DFT results

Crystal	Symmetry	Case	experiment	Method	Remark	Result
Mg$_2$HfV	No. 129	-	-	DFT (r2SCAN)	-	highest magnetic moment on any atom 1.36 μB; E(lowest non-FM order) − E(FM) -25 meV per magnetic atom
Mg$_2$ZrSe$_4$	No. 65	-	-	r2SCAN+rVV10	-	atomic volume 23.1 Å^3/atom
ZnSn$_2$SiO$_5$	No. 14	-	-	r2SCAN+rVV10	-	theoretical minimum direct energy gap 2.32 eV
Mo8O21	R-3m	(0001) surface	-	r2SCAN+U	-	surface formation energy 0.14 J/m^2
CuZrO$_3$	No. 14	-	-	DFT (r2SCAN)	-	volumetric mass density 6.00 g/cm³; formation energy with respect to competing phases 52 meV/atom; cohesive energy per atom 6.12 eV/atom
Pr2Co2Al	Immm	-	-	DFT (r2SCAN)	-	volumetric mass density 6.75 g/cm³; formation energy with respect to competing phases 100 meV/atom; total DOS at the Fermi energy 0.57 per eV per atom
Na5Nd3Bi2O10	P-1	-	-	r2SCAN+rVV10	-	ΔH$_f$ -2.36 eV/atom
(110) Fe$_3$Ge surface	No. 139	-	-	DFT (r2SCAN)	-	WF 3.98 eV
Cr$_4$O$_7$	No. 2	-	-	DFT (r2SCAN)	-	elastic shear modulus 115 GPa; E 295 GPa
GaHfN2	P-3m1	-	-	DFT (r2SCAN)	-	volumetric mass density 8.18 g/cm³; formation energy with respect to competing phases 206 meV/atom; cohesive energy per atom 5.80 eV/atom
Sc2RhO5	R-3m	-	-	DFT (r2SCAN)	the magnetic order is undecided	highest magnetic moment on any atom 0.28 μB; μ_0M_s 0.06 T; abs((N_↑ − N_↓)/(N_↑ + N_↓)) at E$_F$ 64 %; E(lowest non-FM order) − E(FM) 0.0 meV per magnetic atom
GeMoO4	I41md	-	-	a test of r2SCAN+U's magnetic order (no splitting calculated)	not an altermagnet	mean altermagnetic spin-splitting energy calculated with the HSE06 hybrid functional 0.000 eV
CaSc$_5$V$_3$	No. 193	-	-	DFT (r2SCAN)	-	magnetization M 0.00 Bohr magnetons per atom
HgTiO3	R3c	-	-	r2SCANh	-	theoretical E$_g$ 2.65 eV
RbKMnV2O7	P42/mnm	-	-	r2SCAN+U	-	magnetization M 0.00 Bohr magnetons per atom
TiTaO$_4$	No. 2	-	-	r2SCAN+U	-	compression modulus 226 GPa
HfTaMoSe$_6$	No. 2	-	-	r2SCAN+rVV10	-	volumetric mass density 7.42 g/cm³; formation energy with respect to competing phases 47 meV/atom; cohesive energy per atom 5.17 eV/atom
Cd$_5$Se$_4$S	No. 156	-	-	r2SCAN+rVV10	-	ΔH$_f$ -0.73 eV/atom
alpha-PbO2-type SnO$_2$	No. 60	NM calculation	SnO2 (cassiterite, P42/mnm): density 7 g/cm³ (synthetic)	r2SCAN+U+rVV10	-	volumetric mass density 7.08 g/cm³
KBa$_3$Ir$_2$NbO$_{12}$	No. 160	-	-	hybrid DFT (HSE06)	-	theoretical minimum direct energy gap 1.90 eV
TiTeF$_8$	No. 29	-	-	r2SCAN+rVV10	-	volumetric mass density 3.71 g/cm³; formation energy with respect to competing phases 4 meV/atom; cohesive energy per atom 4.41 eV/atom
beta-MnO$_2$	-	-	bulk modulus 260 GPa (pyrolusite, isothermal)	hybrid DFT (HSE06)	-	HSE06 bulk modulus 263 GPa; G$_{HSE06}$ 142 GPa; HSE06 Young's modulus 360 GPa
YCoIn$_2$	No. 74	-	-	DFT (r2SCAN)	-	atomic volume 21.5 Å^3/atom
CuZr$_2$N$_3$	No. 160	-	-	DFT (r2SCAN)	-	compression modulus 196 GPa
SnNbF6	I4/mmm	-	-	r2SCAN+rVV10	-	atomic volume 15.3 Å^3/atom
SrTiNb$_2$N$_5$	No. 38	-	-	DFT (r2SCAN)	-	atomic volume 13.1 Å^3/atom
PdRu$_2$O$_4$	No. 2	-	-	r2SCAN+U	-	magnetization M 0.00 Bohr magnetons per atom
NaYbSiO$_4$	No. 62	-	-	DFT (r2SCAN)	-	atomic volume 12.7 Å^3/atom
cubic Na$_3$SbSe$_4$	-	-	-	G0W0 with spin-orbit coupling	-	theoretical E$_g$ 2.48 eV
Fe$_3$Sb	No. 194	-	-	DFT (r2SCAN)	-	highest magnetic moment on any atom 2.78 μB; μ_0M_s 1.65 T; abs((N_↑ − N_↓)/(N_↑ + N_↓)) at E$_F$ 34 %; E(lowest non-FM order) − E(FM) 46 meV per magnetic atom
Ca$_7$La$_2$Y$_2$O$_9$	No. 139	-	-	r2SCAN, harmonic	-	frequency of the lowest-lying optic mode at the Brillouin-zone centre (r²SCAN, imaginary taken as negative) 39 cm-1; highest q = 0 phonon frequency from the analytic part of the r2SCAN dynamical matrix 513 cm-1; softest cell-doubling zone-boundary phonon in r2SCAN (imaginary frequencies given as negative) 21 cm-1; r2SCAN imaginary soft-mode frequency (most negative value, 0 if none) 0 cm-1; upper limit of the r2SCAN phonon spectrum 513 cm-1; avg. phonon freq. (DFT, r2SCAN) 261 cm-1
CdPbAs$_8$	No. 2	-	-	r2SCAN+rVV10	-	atomic volume 26.0 Å^3/atom